DFT results

crystal & case & method & remark & result \\
\hline
Pca2_1 ZrO$_2$ (110) slab in vacuum (8 cation layers) & 37 Å² surface cell with 1 × (3 O removed, 2 N substituted in) on each side, polar along [001] & one-shot HSE06 on r2SCAN+rVV10 orbitals and geometries & this method missed its lab check; the k-mesh can miss a band edge & IP (bulk VBM, average of both sides) 6.70 eV \\
a free-standing (100) film of 6 cation layers cut from non-polar orthorhombic (Pbcn) Hf0.5Zr0.5O2 & indexed on a 4.9 × 5.7 × 5.2 Å cell, Hf and Zr in alternate planes, at +1.5% biaxial strain, bare & one-shot HSE06 on r2SCAN+rVV10 orbitals and geometries & this method missed its lab check; the k-mesh can miss a band edge & IP (bulk VBM, average of both sides) 8.72 eV \\
Pca2_1 HfO$_2$ (011) slab in vacuum (8 cation layers) & bulk polarization along c, 1×2 supercell, F⁻ bound to the positive termination and F in place of O on the negative one, 1 of each per 74 Å² cell & r2SCAN+rVV10 & not checked against measurements; the k-mesh can miss a band edge & ionization energy (IE) of the surface toward which the polarization points 6.82 eV; IP (P⁻ surface) 7.21 eV; electron affinity (positive polarization face) 2.86 eV; electron affinity of the negative polar surface 3.25 eV; theoretical E$_g$ (counting any surface states) 3.96 eV \\